Calculated properties

According to LDA, In₄TeSeS₂ [P3m1] has a lowest optical phonon frequency at Γ (imaginary shown as negative) of 27.34 cm^-1.
At the EAM (force field) level, TaW [Cmmm] (+2.4% biaxial strain in the (001) plane) shows a lowest optical phonon frequency at Γ (imaginary shown as negative) of 102.0 cm^-1.